formula, system, functional, remark, result
layer of adsorbed CH₃O on aluminum-terminated NiAl (100), 1.0 nm² cell, rev-vdW-DF2, not checked against measurements, "mean energy of formation per adspecies at a surface density of 10.0 nm⁻², relative to CH₄(g), H₂O(g) and H₂(g) -0.40 eV; mean energy of formation per adspecies at a surface density of 11.0 nm⁻², relative to CH₄(g), H₂O(g) and H₂(g) -0.20 eV; mean energy of formation per adspecies at a surface density of 12.1 nm⁻², relative to CH₄(g), H₂O(g) and H₂(g) -0.02 eV"
"indium zinc oxide (amorphous, 1 In per 3 Zn)", "O atom (bonded to 3 In and 1 Zn; 3.08 Å from the defect) at an O vacancy holding two H (charge 0; as two H on metals; the missing O was bonded to 3 In and 1 Zn; nearest metals In at 1.7 Å, Zn at 2.3 Å, In at 2.4 Å, In at 2.7 Å and In at 3.6 Å)", LAK on r²SCAN geometries, such values missed their lab check; a learned potential made the glass, ¹⁷O quadrupolar coupling constant C_Q -1.76 MHz
3C-SiC (F-43m) with Be on 3.12% of the Si sites (1.5×10²¹ cm⁻³), "periodic array of neutral dopants, at the undoped r2SCAN lattice, a competing form, site symmetry -43m", r2SCAN, not checked against measurements, energy referenced to the most stable defect geometry with local symmetry 3m 0.08 eV; average Be nearest-neighbor distance 1.914 Å; displacement Δr of Be relative to the host lattice site 0.00 Å; total magnetic moment per dopant 1.02 μ_B
"F-covered monoclinic HfO₂(1̄11), 18.3 F atoms/nm²", "ligand transfer F* + B(OCH3)3 → OCH3* + BF(OCH3)2, which hands OCH3 to a top Hf atom (originally bonded to 5 F and 3 O), 1.31 nm² cell", r²SCAN+rVV10, "not checked against measurements; other bonds change too; the product has a lower form; the starting site has a lower form; the surface is metastable, as it has a lower form", reaction energy from the separated reactants to the separated products 0.09 eV; product desorption energy 0.62 eV